First-principles data

RhSi (Pnma, No. 62), Rh excess of 0.2 at.% by RPBE + transition-state theory with r²SCAN vibrations (remark: the same calculation in r2SCAN missed its lab check on diffusion in compounds; a lower path may exist) => Arrhenius activation energy at 300 °C of the net-transport (not tracer) diffusivity of Si (along c) 1.37 eV, log10 of the net-transport (not tracer) diffusivity of Si in cm²/s at 100 °C (along c) -24.0, log10 of the net-transport (not tracer) diffusivity of Si in cm²/s at 300 °C (along c) -17.5, log10 of the net-transport (not tracer) diffusivity of Si in cm²/s at 400 °C (along c) -15.7
NiSi (Pnma, No. 62), stoichiometric compound by RPBE + transition-state theory with r²SCAN vibrations (remark: the same calculation in r2SCAN missed its lab check on diffusion in compounds; a lower path may exist) => Arrhenius activation energy at 300 °C of the net-transport (not tracer) diffusivity of Si (along c) 2.69 eV, log10 of the net-transport (not tracer) diffusivity of Si in cm²/s at 100 °C (along c) -37.3, log10 of the net-transport (not tracer) diffusivity of Si in cm²/s at 300 °C (along c) -24.7, log10 of the net-transport (not tracer) diffusivity of Si in cm²/s at 400 °C (along c) -21.1
PdSi (Pnma, No. 62), Pd excess of 0.2 at.% by RPBE + transition-state theory with r²SCAN vibrations (remark: the same calculation in r2SCAN missed its lab check on diffusion in compounds; a lower path may exist) => Arrhenius activation energy at 300 °C of the net-transport (not tracer) diffusivity of Si (along b) 0.84 eV, log10 of the net-transport (not tracer) diffusivity of Si in cm²/s at 100 °C (along b) -15.2, log10 of the net-transport (not tracer) diffusivity of Si in cm²/s at 300 °C (along b) -11.2, log10 of the net-transport (not tracer) diffusivity of Si in cm²/s at 400 °C (along b) -10.1
ZrSi (Cmcm, No. 63), Zr excess of 0.2 at.% by r²SCAN + transition-state theory with r²SCAN vibrations (remark: this method missed its lab check on diffusion in compounds; a lower path may exist) => Arrhenius activation energy at 300 °C of the net-transport (not tracer) diffusivity of Si (along a) 4.05 eV, log10 of the net-transport (not tracer) diffusivity of Si in cm²/s at 100 °C (along a) -56.5, log10 of the net-transport (not tracer) diffusivity of Si in cm²/s at 300 °C (along a) -37.4, log10 of the net-transport (not tracer) diffusivity of Si in cm²/s at 400 °C (along a) -32.1, prefactor of the net-transport (not tracer) diffusivity of Si (along a) 0.01 cm²/s, activation volume of the net-transport (not tracer) diffusivity of Si (along a) 0.80 atomic volumes
YSi (Cmcm, No. 63), Y excess of 0.2 at.% by RPBE + transition-state theory with r²SCAN vibrations (remark: the same calculation in r2SCAN missed its lab check on diffusion in compounds; a lower path may exist) => Arrhenius activation energy at 300 °C of the net-transport (not tracer) diffusivity of Si (along c) 1.10 eV, log10 of the net-transport (not tracer) diffusivity of Si in cm²/s at 100 °C (along c) -17.6, log10 of the net-transport (not tracer) diffusivity of Si in cm²/s at 300 °C (along c) -12.4, log10 of the net-transport (not tracer) diffusivity of Si in cm²/s at 400 °C (along c) -11.0
TiSi2 (Fddd, No. 70), stoichiometric composition, axes labelled so that a < b < c by RPBE + transition-state theory with r²SCAN vibrations (remark: the same calculation in r2SCAN missed its lab check on diffusion in compounds; leaves out a mechanism that could be faster; a lower path may exist) => Arrhenius activation energy at 300 °C of the net-transport (not tracer) diffusivity of Si (along a) 2.38 eV, log10 of the net-transport (not tracer) diffusivity of Si in cm²/s at 100 °C (along a) -33.4, log10 of the net-transport (not tracer) diffusivity of Si in cm²/s at 300 °C (along a) -22.2, log10 of the net-transport (not tracer) diffusivity of Si in cm²/s at 400 °C (along a) -19.1
LaSi2 (I4_1/amd, No. 141), Si excess of 0.2 at.% by PBEsol + transition-state theory with r²SCAN vibrations (remark: the same calculation in r2SCAN missed its lab check on diffusion in compounds; leaves out a mechanism that could be faster; a lower path may exist) => Arrhenius activation energy at 300 °C of the net-transport (not tracer) diffusivity of Si (in the basal plane) 1.73 eV, log10 of the net-transport (not tracer) diffusivity of Si in cm²/s at 100 °C (in the basal plane) -23.8, log10 of the net-transport (not tracer) diffusivity of Si in cm²/s at 300 °C (in the basal plane) -15.7, log10 of the net-transport (not tracer) diffusivity of Si in cm²/s at 400 °C (in the basal plane) -13.4
HfSi (Pnma), 0.2 at.% excess Si by RPBE + transition-state theory with r²SCAN vibrations (remark: the same calculation in r2SCAN missed its lab check on diffusion in compounds; a lower path may exist) => Arrhenius activation energy at 300 °C of the net-transport (not tracer) diffusivity of Si (along a) 3.95 eV, log10 of the net-transport (not tracer) diffusivity of Si in cm²/s at 100 °C (along a) -54.8, log10 of the net-transport (not tracer) diffusivity of Si in cm²/s at 300 °C (along a) -36.2, log10 of the net-transport (not tracer) diffusivity of Si in cm²/s at 400 °C (along a) -31.1
ZrSi2 (Cmcm, No. 63), Zr excess of 0.2 at.% by PBEsol + transition-state theory with r²SCAN vibrations (remark: the same calculation in r2SCAN missed its lab check on diffusion in compounds; a lower path may exist) => Arrhenius activation energy at 300 °C of the net-transport (not tracer) diffusivity of Si (along b) 1.82 eV, log10 of the net-transport (not tracer) diffusivity of Si in cm²/s at 100 °C (along b) -26.6, log10 of the net-transport (not tracer) diffusivity of Si in cm²/s at 300 °C (along b) -18.0, log10 of the net-transport (not tracer) diffusivity of Si in cm²/s at 400 °C (along b) -15.6
TaSi2 (P6_222, No. 180), stoichiometric compound by RPBE + transition-state theory with r²SCAN vibrations (remark: the same calculation in r2SCAN missed its lab check on diffusion in compounds; a lower path may exist) => Arrhenius activation energy at 300 °C of the net-transport (not tracer) diffusivity of Si (in the basal plane) 2.24 eV, log10 of the net-transport (not tracer) diffusivity of Si in cm²/s at 100 °C (in the basal plane) -32.2, log10 of the net-transport (not tracer) diffusivity of Si in cm²/s at 300 °C (in the basal plane) -21.6, log10 of the net-transport (not tracer) diffusivity of Si in cm²/s at 400 °C (in the basal plane) -18.7
CoSi2 (Fm-3m, No. 225), Co excess of 0.2 at.% by PBEsol + transition-state theory with r²SCAN vibrations (remark: the same calculation in r2SCAN missed its lab check on diffusion in compounds; a lower path may exist) => Arrhenius activation energy at 300 °C of the net-transport (not tracer) diffusivity of Si 3.95 eV
VSi2 (P6_222, No. 180), V excess of 0.2 at.% by r²SCAN + transition-state theory with r²SCAN vibrations (remark: this method missed its lab check on diffusion in compounds; leaves out a mechanism that could be faster; a lower path may exist) => Arrhenius activation energy at 300 °C of the net-transport (not tracer) diffusivity of Si (along c) 2.28 eV, log10 of the net-transport (not tracer) diffusivity of Si in cm²/s at 100 °C (along c) -33.0, log10 of the net-transport (not tracer) diffusivity of Si in cm²/s at 300 °C (along c) -22.3, log10 of the net-transport (not tracer) diffusivity of Si in cm²/s at 400 °C (along c) -19.3, prefactor of the net-transport (not tracer) diffusivity of Si (along c) 0.006 cm²/s, activation volume of the net-transport (not tracer) diffusivity of Si (along c) 0.89 atomic volumes
IrSi (Pnma, No. 62), stoichiometric compound by PBEsol + transition-state theory with r²SCAN vibrations (remark: the same calculation in r2SCAN missed its lab check on diffusion in compounds; the perfect crystal would probably distort at 0 K; the crystal distorts easily, so it may depend on the cell; may not be converged with the cell's size; a lower path may exist) => Arrhenius activation energy at 300 °C of the net-transport (not tracer) diffusivity of Si (along b) 3.29 eV, log10 of the net-transport (not tracer) diffusivity of Si in cm²/s at 100 °C (along b) -47.5, log10 of the net-transport (not tracer) diffusivity of Si in cm²/s at 300 °C (along b) -32.0, log10 of the net-transport (not tracer) diffusivity of Si in cm²/s at 400 °C (along b) -27.7
W5Si3 (I4/mcm, No. 140), W excess of 0.2 at.% by r²SCAN + transition-state theory with r²SCAN vibrations (remark: this method missed its lab check on diffusion in compounds; leaves out a mechanism that could be faster; a lower path may exist) => Arrhenius activation energy at 300 °C of the net-transport (not tracer) diffusivity of Si (along c) 1.68 eV, log10 of the net-transport (not tracer) diffusivity of Si in cm²/s at 100 °C (along c) -26.7, log10 of the net-transport (not tracer) diffusivity of Si in cm²/s at 300 °C (along c) -18.8, log10 of the net-transport (not tracer) diffusivity of Si in cm²/s at 400 °C (along c) -16.6, prefactor of the net-transport (not tracer) diffusivity of Si (along c) 9e-05 cm²/s, activation volume of the net-transport (not tracer) diffusivity of Si (along c) 0.58 atomic volumes
NbSi2 (P6222), 0.2 at.% excess Si by r²SCAN + transition-state theory with r²SCAN vibrations (remark: this method missed its lab check on diffusion in compounds; a lower path may exist) => Arrhenius activation energy at 300 °C of the net-transport (not tracer) diffusivity of Si (along c) 2.64 eV, log10 of the net-transport (not tracer) diffusivity of Si in cm²/s at 100 °C (along c) -37.3, log10 of the net-transport (not tracer) diffusivity of Si in cm²/s at 300 °C (along c) -24.8, log10 of the net-transport (not tracer) diffusivity of Si in cm²/s at 400 °C (along c) -21.3, prefactor of the net-transport (not tracer) diffusivity of Si (along c) 0.03 cm²/s, activation volume of the net-transport (not tracer) diffusivity of Si (along c) 0.02 atomic volumes
ScSi (Cmcm, No. 63), Si excess of 0.2 at.% by PBEsol + transition-state theory with r²SCAN vibrations (remark: the same calculation in r2SCAN missed its lab check on diffusion in compounds; a lower path may exist) => Arrhenius activation energy at 300 °C of the net-transport (not tracer) diffusivity of Si (along b) 2.74 eV, log10 of the net-transport (not tracer) diffusivity of Si in cm²/s at 100 °C (along b) -42.1, log10 of the net-transport (not tracer) diffusivity of Si in cm²/s at 300 °C (along b) -29.2, log10 of the net-transport (not tracer) diffusivity of Si in cm²/s at 400 °C (along b) -25.6
CaSi2 (R-3m, No. 166), Ca excess of 0.2 at.% by r²SCAN + transition-state theory with r²SCAN vibrations (remark: this method missed its lab check on diffusion in compounds; a lower path may exist) => Arrhenius activation energy at 300 °C of the net-transport (not tracer) diffusivity of Si (in the basal plane) 0.62 eV, log10 of the net-transport (not tracer) diffusivity of Si in cm²/s at 100 °C (in the basal plane) -11.2, log10 of the net-transport (not tracer) diffusivity of Si in cm²/s at 300 °C (in the basal plane) -8.2, log10 of the net-transport (not tracer) diffusivity of Si in cm²/s at 400 °C (in the basal plane) -7.4, prefactor of the net-transport (not tracer) diffusivity of Si (in the basal plane) 0.002 cm²/s, activation volume of the net-transport (not tracer) diffusivity of Si (in the basal plane) -0.10 atomic volumes
Mo5Si3 (I4/mcm, No. 140), stoichiometric compound by r²SCAN + transition-state theory with r²SCAN vibrations (remark: this method missed its lab check on diffusion in compounds; a lower path may exist) => Arrhenius activation energy at 300 °C of the net-transport (not tracer) diffusivity of Si (along c) 2.51 eV, log10 of the net-transport (not tracer) diffusivity of Si in cm²/s at 100 °C (along c) -36.2, log10 of the net-transport (not tracer) diffusivity of Si in cm²/s at 300 °C (along c) -24.4, log10 of the net-transport (not tracer) diffusivity of Si in cm²/s at 400 °C (along c) -21.1, prefactor of the net-transport (not tracer) diffusivity of Si (along c) 0.004 cm²/s, activation volume of the net-transport (not tracer) diffusivity of Si (along c) 0.86 atomic volumes
LuSi (Cmcm, No. 63), Si excess of 0.2 at.% by r²SCAN + transition-state theory with r²SCAN vibrations (remark: this method missed its lab check on diffusion in compounds; a lower path may exist) => Arrhenius activation energy at 300 °C of the net-transport (not tracer) diffusivity of Si (along b) 2.44 eV, log10 of the net-transport (not tracer) diffusivity of Si in cm²/s at 100 °C (along b) -38.6, log10 of the net-transport (not tracer) diffusivity of Si in cm²/s at 300 °C (along b) -27.1, log10 of the net-transport (not tracer) diffusivity of Si in cm²/s at 400 °C (along b) -23.9, prefactor of the net-transport (not tracer) diffusivity of Si (along b) 2e-06 cm²/s, activation volume of the net-transport (not tracer) diffusivity of Si (along b) 1.26 atomic volumes
Pd2Si (P-62m), 0.2 at.% excess Pd by RPBE + transition-state theory with r²SCAN vibrations (remark: the same calculation in r2SCAN missed its lab check on diffusion in compounds; the crystal distorts easily, so it may depend on the cell; a lower path may exist) => Arrhenius activation energy at 300 °C of the net-transport (not tracer) diffusivity of Si (along c) 0.38 eV
CaSi (Cmcm, No. 63), Si excess of 0.2 at.% by r²SCAN + transition-state theory with r²SCAN vibrations (remark: this method missed its lab check on diffusion in compounds; a lower path may exist; uses lower magnetic states in which it wasn't relaxed) => Arrhenius activation energy at 300 °C of the net-transport (not tracer) diffusivity of Si (along a) 1.00 eV, log10 of the net-transport (not tracer) diffusivity of Si in cm²/s at 100 °C (along a) -19.9, log10 of the net-transport (not tracer) diffusivity of Si in cm²/s at 300 °C (along a) -15.1, log10 of the net-transport (not tracer) diffusivity of Si in cm²/s at 400 °C (along a) -13.8, prefactor of the net-transport (not tracer) diffusivity of Si (along a) 4e-07 cm²/s, activation volume of the net-transport (not tracer) diffusivity of Si (along a) 1.07 atomic volumes